First-principles data

FSG dielectric (SiOF) with [F] = 7 at.% (Si36F8O68), reaction Si-O + H2S → Si-SH + H-O of one molecule with one Si-O bond, after reaction, site: 1.63 Å Si–O bond selected for low product energy, Si coordinated by 4 O, leaving O by 2 Si, angle to the bond 128°
functional: r²SCAN+rVV10
remark: the glass is a bond-switching model
separation between the Si under attack and the departing O: 3.41 Å
Si–S distance (attacked atom to the molecule's S): 2.12 Å
distance between the S of the molecule and the transferred H: 5.31 Å
leaving O–transferred H separation: 0.97 Å

amorphous MgSiO3, reaction Si-O + H2 → Si-H + H-O of one molecule with one Si-O bond, at one 1.68 Å bond picked as typical, with the attacked Si bonded to 4 O, and the leaving O to 2 Si and 1 Mg at angles of 90° and 154° to the bond, in the product
functional: r²SCAN+rVV10
remark: a learned potential made the glass; other bonds change too
separation between the Si under attack and the departing O: 2.64 Å
distance from the molecule-derived attacking H to the attacked Si site: 1.47 Å
H···H distance (attacking atom of the molecule to transferred atom): 2.42 Å
leaving O–transferred H separation: 0.98 Å

non-crystalline silicon oxycarbide containing 9 atom % C but no H (simulation cell Si42C10O64), reaction Si-O + HBr → Si-Br + H-O of one molecule with one Si-O bond, one 1.65 Å bond in a 92° Si–O–Si bridge, selected for low TS energy, attack at the Si center bearing 3 O and 1 C, leaving O shared by 2 Si, evaluated with the still intact molecule next to the bond
functional: r²SCAN+rVV10
remark: the glass is a bond-switching model
separation between the Si under attack and the departing O: 1.67 Å
Si–Br distance (attacked atom to the molecule's Br): 4.28 Å
distance between the Br of the molecule and the transferred H: 1.47 Å
leaving O–transferred H separation: 1.63 Å

amorphous La2Si2O7, reaction Si-O + NH3 → Si-NH2 + H-O of one molecule with one Si-O bond, at one 1.71 Å bond picked as typical, with the attacked Si bonded to 4 O, and the leaving O to 2 Si and 1 La at angles of 88° and 127° to the bond, at the transition state
functional: r²SCAN+rVV10
remark: a learned potential made the glass; other bonds change too; the highest of 2 saddles; a higher saddle may lie on the way
separation between the Si under attack and the departing O: 3.35 Å
Si–N distance (attacked atom to the molecule's N): 1.77 Å
distance between the N of the molecule and the transferred H: 2.62 Å
leaving O–transferred H separation: 0.97 Å

Hf2Si2O5N2 in the amorphous state, reaction Si-O + NH3 → Si-NH2 + H-O of one molecule with one Si-O bond, at one 1.6 Å bond picked as typical, with the attacked Si bonded to 2 O and 2 N, and the leaving O to 1 Si and 2 Hf at angles of 94° and 154° to the bond, at the transition state
functional: r²SCAN+rVV10
remark: a learned potential made the glass; other bonds change too; the highest of 3 saddles; a higher saddle may lie on the way
separation between the Si under attack and the departing O: 2.10 Å
Si–N distance (attacked atom to the molecule's N): 1.89 Å
distance between the N of the molecule and the transferred H: 2.47 Å
leaving O–transferred H separation: 1.03 Å

SiOₓ glass (x = 1.75, simulated as Si40O70), reaction Si-O + HCl → Si-Cl + H-O of one molecule with one Si-O bond, at one 1.65 Å bond picked for a low transition state, with the attacked Si bonded to 3 O and 1 Si, and the leaving O to 2 Si at an angle of 146° to the bond, at the transition state
functional: r²SCAN+rVV10
remark: the glass is a bond-switching model
separation between the Si under attack and the departing O: 1.93 Å
Si–Cl distance (attacked atom to the molecule's Cl): 2.61 Å
distance between the Cl of the molecule and the transferred H: 1.73 Å
leaving O–transferred H separation: 1.07 Å

porous organosilicate glass (SiCOH) with two methyl groups to three Si (modelled as Si27C18O45H54), reaction Si-O + H2S → Si-SH + H-O of one molecule with one Si-O bond, at one 1.61 Å bond picked as typical, with the attacked Si bonded to 4 O, and the leaving O to 2 Si at an angle of 149° to the bond, in the product
functional: r²SCAN+rVV10
remark: the glass is a bond-switching model
separation between the Si under attack and the departing O: 2.97 Å
Si–S distance (attacked atom to the molecule's S): 2.18 Å
distance between the S of the molecule and the transferred H: 2.08 Å
leaving O–transferred H separation: 0.98 Å

amorphous SiOCN (hydrogen content 11 at.%, cell composition Si40O40N18C10H14), reaction Si-O + CH3OH → Si-OCH3 + H-O of one molecule with one Si-O bond, before reaction, with the molecule sitting by one 1.64 Å bond taken as typical, where the attacked silicon bonds to 2 O and 2 C and the departing oxygen bridges 2 Si at 120°
functional: r²SCAN+rVV10
remark: the glass is a bond-switching model
separation between the Si under attack and the departing O: 1.64 Å
Si–O distance (attacked atom to the molecule's O): 5.40 Å
distance between the O of the molecule and the transferred H: 0.97 Å
leaving O–transferred H separation: 3.94 Å

Zn2SiO4 in the amorphous state, reaction Si-O + NH3 → Si-NH2 + H-O of one molecule with one Si-O bond, after reaction, 1.63 Å bond chosen as representative, attacked SiO_4 site, leaving O bound to 1 Si and 2 Zn at 124° and 129° to the reacting bond
functional: r²SCAN+rVV10
remark: a learned potential made the glass; other bonds change too; the attacked bond doesn't fully break
separation between the Si under attack and the departing O: 1.83 Å
Si–N distance (attacked atom to the molecule's N): 1.87 Å
distance between the N of the molecule and the transferred H: 3.39 Å
leaving O–transferred H separation: 0.98 Å